r2SCAN gives Sr8Rh3Ag2 (space group Cmmm) a computed energy gap of 0.00 eV.

r2SCAN predicts that Mg5InAl (space group P4/mmm) has a CIE 1976 lightness of 91, an a* value of -1, a CIE 1976 b* coordinate of -1 and a C* of 1.

r2SCAN gives Y2CuSb (space group Amm2) a maximum spin moment within an atomic sphere of 0.17 μB.

r2SCAN predicts that ZrPTe (space group Immm) has an elastic stiffness constant C44 of 34.6 GPa, an elastic stiffness constant C55 of 87.7 GPa and an elastic stiffness constant C66 of 37.3 GPa.

r2SCAN predicts that Cs2BeGeO4 (space group Fddd) has a DOS effective mass m_d* of the conduction band of 0.43 m0, an effective density of states in the conduction band at 300 K of 7e+18 per cm³, an energy of the next conduction band above the lowest one of 0.88 eV, a hole effective mass of 5.9 m0, a hole DOS mass m_dh of 9.6 m0 and a valence band effective density of states N_v at 300 K of 7.5e+20 per cm³.

r2SCAN+rVV10 gives USbTe (space group P4/nmm) a σ_abs/V for a small spherical nanoparticle in water at λ = 400–700 nm of 13 μm²/μm³ and a σ_abs/V for a small spherical nanoparticle in water at λ = 700–1350 nm of 7.7 μm²/μm³.

HSE06 predicts that TlAgSr2Br6 (space group R3) has a computed energy gap of 4.24 eV.

r2SCAN+rVV10 predicts that C14H14F2N2NiO10S2 (space group P-1) has an elastic stiffness constant C24 of 0.9 GPa, an elastic stiffness constant C25 of -0.1 GPa, an elastic stiffness constant C26 of -0.5 GPa, an elastic stiffness constant C34 of 2.4 GPa, an elastic stiffness constant C35 of 1.1 GPa and an elastic stiffness constant C36 of -3.1 GPa.

HSE06 gives KMgCl2F (space group P4/mmm) a computed energy gap of 6.75 eV.

r2SCAN+SOC predicts that LaCoNiGe2 (space group I-4m2) has an orbital moment of Co for c-axis magnetisation of 0.061 μB, an orbital moment of Ni for c-axis magnetisation of 0.023 μB, a m_orb(Co) for M ∥ a of 0.066 μB and a m_orb(Ni) for M ∥ a of 0.011 μB.

r2SCAN+SOC gives Fr2Al2Sb2O7 (space group P-3m1) a r2SCAN band gap with spin-orbit coupling of 4.04 eV.

r2SCAN predicts that MgCrB4 (space group Pbam) has a magnitude of the Cr quadrupole coupling constant of 4.73 MHz and a maximum chromium nuclear quadrupole resonance (NQR) frequency of 2.38 MHz.

r2SCAN shifted to the HSE06 gap predicts that Na4CaH6 (space group Cmcm) has an index of refraction along a at a wavelength of 589 nm of 1.76, a refractive index at 589 nm for light polarized along b of 1.75 and a n (E ∥ c, λ = 589 nm) of 1.76.

r2SCAN+rVV10 gives RbMgAcCl6 (space group P-31c) a cell volume per atom of 32.5 A^3/atom.

r2SCAN+U gives LaBiMn2O6 (space group Pmc21) a net magnetic moment μ of 0.80 μB per atom.

r2SCAN predicts that VFeCu (space group Cmcm) has a V-3d N(E_F) per eV per V atom of 0.70, a Fe-3d N(E_F) per eV per Fe atom of 0.56 and a Cu-3d N(E_F) per eV per Cu atom of 0.12.

r2SCAN predicts that Ta2BSb (space group P6_3/mmc) has an electronic density of states at the Fermi level N(E_F) of 0.27 per eV per atom.

HSE06 predicts that PdCrTaO6 (space group P4_2nm) has a largest unsigned sphere-projected magnetic moment among chromium sites of 2.41 μB.

r2SCAN predicts that FeCo5Ga6 (space group Immm) has an average Fe Bader charge of -0.12 e, an average Co Bader charge of -0.32 e and an average Ga Bader charge of 0.29 e.

r2SCAN predicts that MgNi4Sn (space group F-43m) has a σ_abs/V for a small spherical nanoparticle in water at λ = 400–700 nm of 21 μm²/μm³ and a σ_abs/V for a small spherical nanoparticle in water at λ = 700–1350 nm of 4.2 μm²/μm³.

r2SCAN gives Sc3PtGa2 (space group P4/mmm) an imaginary part of the interband dielectric function at 0.5 eV of 23, an imaginary part of the interband dielectric function at 0.75 eV of 38, an imaginary part of the interband dielectric function at 1 eV of 49, an imaginary part of the interband dielectric function at 1.25 eV of 38, an imaginary part of the interband dielectric function at 1.5 eV of 31 and an imaginary part of the interband dielectric function at 2 eV of 20.

r2SCAN gives Na2PtO2 (space group Immm) a bulk modulus of 79 GPa.

r2SCAN+U+rVV10 predicts that TlPbMnCl5 (space group C2/c) has a DOS effective mass m_d* of the conduction band of 1.9 m0, an effective density of states in the conduction band at 300 K of 6.5e+19 per cm³, an energy separation to the next conduction band of the same spin of 0.13 eV, a hole effective mass of 3.8 m0, a hole DOS mass m_dh of 6.1 m0 and a valence band effective density of states N_v at 300 K of 3.7e+20 per cm³.

r2SCAN gives ReO3-type calcium zirconium hexafluoride an elastic stiffness constant C11 of 162 GPa, an elastic stiffness constant C12 of 10.7 GPa and an elastic stiffness constant C44 of 8.5 GPa.

r2SCAN+rVV10 predicts that C16H17NO3 (space group P-1) has an average C Bader charge of 0.25 e, an average H Bader charge of 0.06 e, an average O Bader charge of -1.21 e and an average N Bader charge of -1.31 e.

r2SCAN predicts that Ca2MgAg3Zn4 (space group P-4m2) has a CIE 1976 lightness of 93, an a* value of -1, a CIE 1976 b* coordinate of 7 and a C* of 7.

r2SCAN predicts that MgAu2Ga2 (space group P63/mmc) has a reflectance at a wavelength of 450 nm of 65 %, a reflectance at a wavelength of 550 nm of 69 %, a reflectance at a wavelength of 633 nm of 74 % and a reflectance at a wavelength of 650 nm of 74 %.

r2SCAN predicts that Y2Ga8Al (space group P4/mmm) has a V_zz(Y) of -1.35 ×10²¹ V/m², an Y quadrupolar asymmetry parameter η_Q of 0.00, a V_zz(Al) of -0.05 ×10²¹ V/m², an Al quadrupolar asymmetry parameter η_Q of 0.00, a magnitude of the Al quadrupole coupling constant of 0.168 MHz and a maximum aluminum nuclear quadrupole resonance (NQR) frequency of 0.050 MHz.

r2SCAN+SOC predicts that TlScS2 (space group R-3m) has a valence-band spin-splitting energy of 0.00 meV, a coefficient α of the SOC-induced valence-band spin splitting of 0.00 eV Å, a conduction-band spin splitting of 0.00 meV and a CB spin-splitting coefficient α of 0.00 eV Å.

r2SCAN shifted to the HSE06 gap predicts that K2ReH9 (potassium nonahydridorhenate(VII)) (space group P-62m) has a n_⊥c (λ = 589 nm) of 1.74 and a n (E ∥ c, λ = 589 nm) of 1.73.

r2SCAN predicts that BiNF3 (space group C2/c) has a computed derivative of the band gap with respect to ln V of 2.15 eV and a computed direct band gap deformation potential ∂E_g,dir/∂ln V of 2.63 eV.

r2SCAN predicts that Ag2GeAsSe4 (space group P1) has a free-carrier plasma energy without interband screening of 2.38 eV, a minimum unscreened plasma energy over polarizations of 1.91 eV, a lowest-energy plasmon of 16.85 eV, an α_s (opaque sample) of 60 %, a visible transmittance T_vis at a film thickness of 10 nm of 28 % and a bandwidth of hyperbolic dispersion of 0.00 eV.